[ωB97M-V//ωB97X-D3(BJ)] unimolecular decomposition AgI⁻ → Ag⁻ + I in vacuum (remark: not checked against measurements; includes a large, rough spin-orbit shift): dissociation energy at 0 K = 2.83 eV
[ωB97M-V//ωB97X-D3(BJ)] bond cleavage in isolated SH⁻ to give S + H⁻ (remark: not checked against measurements): dissociation energy at 0 K = 5.18 eV
[ωB97M-V//ωB97X-D3(BJ)] gas-phase dissociation SnMe3(NEt2)⁺ → SnMe2(NEt2) + CH3⁺ (remark: not checked against measurements): dissociation energy at 0 K = 5.71 eV
[ωB97M-V//ωB97X-D3(BJ)] gas-phase dissociation Y(OMe)2⁺ → Y(OMe)⁺ + OCH3 (remark: not checked against measurements): dissociation energy at 0 K = 4.91 eV
[ωB97M-V//ωB97X-D3(BJ)] gas-phase dissociation InMeF(dmp)⁻ (rearranged) → InMeF⁻ + dmp, dmp: 3-dimethylaminopropyl (remark: not checked against measurements; the ion is at best metastable; a dipole-bound anion wouldn't show in this basis): dissociation energy at 0 K = 1.33 eV
[ωB97M-V//ωB97X-D3(BJ)] gas-phase elimination of atomic fluorine from PHF2⁺ yielding PHF⁺ (remark: not checked against measurements): dissociation energy at 0 K = 4.12 eV
[ωB97M-V//ωB97X-D3(BJ)] gas-phase reaction MoH2F2⁻ → MoH2F + F⁻ (remark: not checked against measurements; a ground state's spin is unsure): dissociation energy at 0 K = 3.44 eV
[ωB97M-V//ωB97X-D3(BJ)] gas-phase dissociation AlCl2(NMe2)⁺ → AlCl2 + NMe2⁺ (remark: not checked against measurements; a ground state's spin is unsure; the ion is taken intact, though it has a lower isomer): dissociation energy at 0 K = 4.45 eV
[ωB97M-V//ωB97X-D3(BJ)] gas-phase dissociation SiMeEt⁺ → SiMe + C2H5⁺ (remark: not checked against measurements): dissociation energy at 0 K = 3.40 eV
[ωB97M-V//ωB97X-D3(BJ)] dissociation of gaseous SiCl3(OAc)⁻ into SiCl3 and OAc⁻ (remark: not checked against measurements): dissociation energy at 0 K = 2.38 eV
[ωB97M-V//ωB97X-D3(BJ)] the gas-phase dissociation Ti(NMe2)2(OH)2⁺ → Ti(NMe2)2(OH) + OH⁺ (remark: not checked against measurements): dissociation energy at 0 K = 10.63 eV
[ωB97M-V//ωB97X-D3(BJ)] gas-phase elimination of atomic oxygen from VOCl2⁺ yielding VCl2⁺ (remark: not checked against measurements; unsure, as CCSD(T) disagrees): dissociation energy at 0 K = 4.50 eV
[ωB97M-V//ωB97X-D3(BJ)] gas-phase elimination of atomic chlorine from GaCl2(NH2)⁺ yielding GaCl(NH2)⁺ (remark: not checked against measurements): dissociation energy at 0 K = 1.95 eV
[ωB97M-V//ωB97X-D3(BJ)] gas-phase dissociation GeF4(PH3)⁺ (in loosely held pieces) → GeF4 + PH3⁺ (remark: not checked against measurements): dissociation energy at 0 K = 0.28 eV
[ωB97M-V//ωB97X-D3(BJ)] gas-phase release of a singly charged chlorine cation from SiCl2(OH)2⁺ to form SiCl(OH)2 (remark: not checked against measurements): dissociation energy at 0 K = 6.99 eV
[ωB97M-V//ωB97X-D3(BJ)] fragmentation of gas-phase SbH2(SH)⁺ to SH⁺ and neutral SbH2 (remark: not checked against measurements): dissociation energy at 0 K = 3.92 eV
[ωB97M-V//ωB97X-D3(BJ)] the gas-phase dissociation SiClBr3⁺ → SiBr3 + Cl⁺ (remark: not checked against measurements): dissociation energy at 0 K = 7.17 eV
[ωB97M-V//ωB97X-D3(BJ)] the gas-phase dissociation HfH2Cl2⁺ (rearranged) → HfHCl2 + H⁺ (remark: not checked against measurements): dissociation energy at 0 K = 7.57 eV
[ωB97M-V//ωB97X-D3(BJ)] the gas-phase dissociation SiH3Cl⁺ → SiH2Cl + H⁺ (remark: not checked against measurements): dissociation energy at 0 K = 6.16 eV
[ωB97M-V//ωB97X-D3(BJ)] dissociation of gaseous Hf(SiH3)Cl3⁻ into HfCl3 and SiH3⁻ (remark: not checked against measurements): dissociation energy at 0 K = 2.61 eV
[ωB97M-V//ωB97X-D3(BJ)] the gas-phase dissociation PbH2⁺ (in loosely held pieces) → PbH + H⁺ (remark: not checked against measurements): dissociation energy at 0 K = 8.90 eV
[ωB97M-V//ωB97X-D3(BJ)] gas-phase dissociation VO(OMe)3⁺ → V(OMe)3⁺ + O (remark: not checked against measurements): dissociation energy at 0 K = 3.04 eV
[ωB97M-V//ωB97X-D3(BJ)] gas-phase dissociation SiCpH3⁺ → SiCpH2⁺ + H (remark: not checked against measurements): dissociation energy at 0 K = 1.77 eV
[ωB97M-V//ωB97X-D3(BJ)] the gas-phase dissociation SnMeI3⁺ → SnI3⁺ + CH3 (remark: not checked against measurements): dissociation energy at 0 K = 1.43 eV